formula  symmetry  system  method  remark  result
ordered Mg₀.₅Zn₀.₅Se  P4̄m2, tetragonal  Taᵢ defect, atomically ordered alloy  r2SCAN+rVV10 with HSE06 band edges  a lower state may be missing; such peaks were too low in GaN  PL band maximum ħω_max for radiative capture of a VBM hole in charge state +1 1.39 eV
an As vacancy with added S near the interface of Al2O3 on As-terminated In0.5Ga0.5As(001)  -  1.1 Å into the In0.5Ga0.5As from interface 1, the upper As-terminated (001) face of In0.5Ga0.5As against Al2O3  HSE06  one site in one model; one charge is only metastable; includes a wider rearrangement of the stack; its depth differs with its charge; this method missed its lab check  +1/-1 trap level above the In₀.₅Ga₀.₅As valence band edge 1.11 eV
Si(111), with one H on each top Si atom, then modified (H replaced by Br: 5.2 per nm²)  -  recoil ejection of SiBr from the surface, kick along the outward normal to the group SiBr as a whole, which has 3 Si-Si bonds to the surface and whose Si lies 2.23 Å below the highest atom, 1.15 nm² cell at 0 K, one trajectory after a recoil of 16.42 eV, the departing fragment being the kicked atoms with any ligands that hung on them, less any that have broken away  r2SCAN molecular dynamics  -  peak retarding force on the leaving fragment 4.57 eV/Å; Δz at F_max for the departing fragment 1.12 Å
elementary step Ta(HCl)NCl₃(ad) → TaNCl₃(ad) + HCl(ad) on ε-TaN(101̄1) terminated by N atoms  -  -  harmonic transition-state theory on r2SCAN+rVV10//rev-vdW-DF2  the same calculation in rev-vdW-DF2 missed its lab check on barriers; a reactant or product has no intact minimum  log10 of the forward rate constant in s⁻¹ at 200 °C 11.4; log10 of the forward rate constant in s⁻¹ at 300 °C 11.7; log10 of the forward rate constant in s⁻¹ at 400 °C 12.0
Ga-Zn-O in the amorphous phase (Ga:Zn at. ratio 1:2)  -  O atom (bonded to 1 Ga and 3 Zn; 3.31 Å from the defect) at an O vacancy holding one H (charge -1; as H on metal; the missing O was bonded to 1 Ga and 3 Zn; nearest metals Zn at 1.3 Å, Ga at 1.7 Å, Zn at 2.0 Å, Zn at 2.1 Å and Zn at 3.2 Å)  HSE06 on r2SCAN geometries  such values missed their lab check; a learned potential made the glass; it may ionize in a larger cell; metals trap two of the electrons, and in HSE06 such forms are almost never as stable as charge +1  oxygen-17 quadrupolar coupling C_Q 3.63 MHz
amorphous In-Ga-Zn oxide (In:Ga:Zn = 1:3:2)  -  O atom (neighbours Ga at 1.82 Å (which has 4 O), Zn at 1.87 Å (3 O), Zn at 1.90 Å (4 O); 2.38 Å from the defect) at an O vacancy holding two H (charge 0; as two H on metals; the missing O was bonded to 1 Ga and 3 Zn; nearest metals Zn at 1.7 Å, Zn at 2.0 Å, Ga at 2.3 Å, Zn at 2.9 Å and Ga at 3.2 Å)  HSE06 ΔSCF on r2SCAN geometries  not checked against measurements; a learned potential made the glass  O 1s BE shift vs. mean O BE of the defect-free film -1.18 eV
bare Co(0001)  -  Si atom (in C5H16NSi2; bonded to N and 2 C, and to Co of the surface) of reacted SiMe3(NHSiMe3) (split into C5H16NSi2 (on Co) and CH3 (on Co)), coverage 0.68 per nm²  PBEsol ΔSCF on r2SCAN+rVV10 geometries  not checked against measurements; other products may be lower  core-level Si 2p3/2 binding-energy shift (relative to Si bonded to N and 3 C in gaseous SiMe3(NHSiMe3), after adding the adsorbate-free surface's work function) -0.85 eV
cassiterite (SnO₂)  -  In_Sn defect, total magnetic moment 1 μB for q = 0 and 0 μB for q = -1  HSE06  such barriers missed their lab check, and real ones can be far lower  Eb,n (classical, CC diagram, q = 0 before capture) 0.21 eV